Calculated properties

Q: What does r²SCAN give for tetragonal CuLuBa₂O₄ (P4/mmm) (remark: without LO-TO splitting)?
A: The top zone-centre optical mode is 704 cm-1.

Q: What does r²SCAN give for cubic Ir₃YB (Pm3̄m)?
A: The net magnetization is 0.00 Bohr magnetons per atom.

Q: What does HSE06 with spin-orbit coupling give for cubic actinium nitride (Fm3̄m)?
A: The HSE06 band gap including spin–orbit coupling is 0.25 eV, the E_inv (HSE06, negative for inverted bands) is 0.25 eV and the topological gap (HSE06) is 0.00 eV.

Q: What does r2SCAN+rVV10 give for Ag2Te3Se (P-3m1)?
A: The width of the energy window where the principal components of Re ε differ in sign is 0.00 eV, the chroma C* is 2, the CIELAB L* is 91, the CIELAB a* is 0.00, the CIELAB b* is -2 and the minimum plasma frequency over polarization directions is 2.76 eV.

Q: What does r²SCAN give for TaAs (P-6m2)?
A: The mass density is 12.23 g/cm3 and the total DOS at the Fermi energy is 0.14 per eV per atom.

Task: estimate the r2SCAN+rVV10 result for tetragonal HfSI (P4₂/mmc).
Answer: width of the energy window where the principal components of Re ε differ in sign 1.25 eV, chroma C* 5, CIELAB L* 60, CIELAB a* -4, CIELAB b* -4 and minimum plasma frequency over polarization directions 1.02 eV

Task: estimate the GGA-PBEsol result for orthorhombic Sn₂CoLa (Cmcm).
Answer: mass density 7.95 g/cm3 and total DOS at the Fermi energy 0.58 per eV per atom

Task: estimate the HSE result for rhombohedral ordered K₀.₅Na₂.₅As (R3̄m).
Answer: calculated band-gap energy 1.03 eV

Task: estimate the PBEsol, with HSE06's band energies result for hexagonal NbKTe₂ (P6₃/mmc) (carriers: electrons).
Answer: best-axis electron mobility from a full-matrix-element calculation 110 cm2/V·s, basal-plane electron mobility (tetragonal, trigonal or hexagonal crystal) 66 cm2/V·s, μe ∥ c in a uniaxial crystal 110 cm2/V·s, μ(m*_DOS/m0)^(3/2) for electrons 370 cm2/V·s, electron momentum scattering time 32 fs and absolute value of the Seebeck coefficient S at n = 10¹⁸ cm⁻³ (n-type, same model) 570 uV/K

Task: estimate the r²SCAN result for cubic RbCs₂SbO₃ (P2₁3).
Answer: net magnetization 0.00 Bohr magnetons per atom

Q: What does r²SCAN give for CaPrNi2O6 (R32)?
A: The cell volume per atom is 10.6 Å³ per atom.

Q: What does HSE06+D3 give for rhombohedral MgCa₂Te₂I₂ (R3̄m)?
A: The formation energy from the elements is -1.61 eV/atom.

Q: What does r²SCAN give for Y6RuGa (P21/m)?
A: The mass density is 5.21 g/cm3, the formation energy ΔEcp relative to the most competing phases is 23 meV/atom, the E_coh is 4.56 eV/atom and the total DOS at the Fermi energy is 0.77 per eV per atom.

Task: estimate the r2SCAN+rVV10 result for monoclinic BiBa₂TlS₄ (Cm).
Answer: me* 0.31 m₀

Task: estimate the r2SCAN+rVV10 result for monoclinic AgAsSe₂ (Cc).
Answer: net magnetization 0.00 Bohr magnetons per atom

Q: What does r2SCAN+rVV10 give for tetragonal thorium nitride iodide (P4/nmm)?
A: The energy per unit area required to peel a layer from the bulk is 17.2 meV/Å^2.